## NaRhS<sub>2</sub> (11-20) surface (space group No. 164), 9.0 Å thick
DFT-PBEsol results
EA: 4.38 eV

## Cu<sub>2</sub>Bi<sub>2</sub>O<sub>2</sub>SSe (space group No. 99), two-dimensional crystal, N = 3 layers
rVV10 results
remark: doubtful
electron work function: 6.11 eV

## TiCu3 (space group P63/mmc), Li substituting for Cu, 1 in 18
r²SCAN+rVV10 results
substitutional energy: 0.45 eV

## Be2SeTe (space group I-42d), (110) surface, 11.4 Å film
DFT-r2SCAN results
EA: 3.40 eV

## Sc<sub>2</sub>CF<sub>2</sub>, two-dimensional crystal
DFT (LDA) results
calculated widest band gap in the vicinity of the Fermi level: 0.918 eV
calculated energy gap between occupied and unoccupied states: 0.918 eV

## Y<sub>3</sub>Pd<sub>2</sub>In<sub>3</sub> (space group No. 157), neutral vacancy on the Y sublattice, 24-atom supercell
OFR2 results
DOS near E<sub>F</sub> (about ±0.4 eV): 0.613 states/eV per atom

## orthorhombic NbMo2ReS8 (space group Pmm2)
MS-PBEl results
DOS near E<sub>F</sub> (about ±0.4 eV): 0.369 states/eV per atom

## Ca<sub>3</sub>PdCu, thin (010)-oriented layer, roughly 8 angstroms thick, using the ordered phase's crystallographic axes, outermost calcium atoms replaced by lanthanum
DFT-PBEsol results
average nearest-neighbor distance ⟨d<sub>NN</sub>⟩: 2.764 Å
distance between the outermost atomic planes: 7.066 Å
distance from a substituted site to the nearest host atom in the film: 2.702 Å